DFT results

## orthorhombic hafnium germanate(010) slab (Cmmm), 6.7 Å slab
PBE results
electron affinity: 5.40 eV

## rock-salt HfC (Fm-3m), (110) surface, 4.9 Å film
LDA results
work function Φ: 3.95 eV
experiment: HfC (Fm-3m): work function 3.4 eV

## orthorhombic CoCu<sub>2</sub>S<sub>4</sub> (Imma)
r2SCAN results
ΔE<sub>f</sub>: -0.32 eV per atom

## trigonal Cd<sub>2</sub>MgTe<sub>3</sub>(11-20) slab (P3m1), 9.3 Å slab
r2SCAN+D4 results
ionisation energy: 5.77 eV

## ferroelectric LiTaO3 (R3c)
PBEsol results
length of lattice vector a: 5.128 angstrom
c lattice constant: 13.74 angstrom
D<sub>calc</sub>: 7.512 g/cc
average distance from each atom to its closest neighbor: 1.935 angstrom
shortest interatomic distance d<sub>min</sub>: 1.910 angstrom
experiment: a = 5.153, c = 13.78 Å (rhombohedral perovskite), density 7.45 g/cm³ (trigonal, single crystal, 298 K)

## trigonal ordered GaSe<sub>0.75</sub>S<sub>0.25</sub> (P3m1), substitutional Si impurity at the Ga site (site 3 of 4), 1 in every 16 substituted
LDA results
remark: doubtful
net spin magnetic moment per cell: 0.000 μB
maximum local spin moment: 0.000 μB

## rhombohedral ordered InSe<sub>0.5</sub>S<sub>0.5</sub> (R3m), sheet, 1 layer thick
PBE+D3(BJ) results
cleaving energy: 0.31 J/m²

## orthorhombic In<sub>3</sub>PSb<sub>2</sub> (Imm2)
PBE+D3(BJ) results
calculated bandgap energy: 0.00 eV